First-principles data

crystal & space group & functional & result \\
\hline
HfGeSe4 & Cmc21 & r²SCAN+rVV10 & in-plane effective electron mass m*_e,∥ 0.43 mₑ; m_e* (DOS) 0.98 mₑ; conduction band effective density of states N_c at room temperature 2.4e+19 cm⁻³; energy separation between the two lowest conduction bands 0.00 eV; hole effective mass m_p* 0.50 mₑ; in-plane m_h* 0.45 mₑ \\
C12H14Cu3N16O6 & P-1 & r²SCAN+rVV10 & in-plane effective electron mass m*_e,∥ 5.2 mₑ; m_e* (DOS) 4.1 mₑ; conduction band effective density of states N_c at room temperature 2.1e+20 cm⁻³; separation between the lowest conduction band and the next one of the same spin 0.04 eV; absolute energy difference between the majority- and minority-spin conduction band edges 1.20 eV; hole effective mass m_p* 3.5 mₑ \\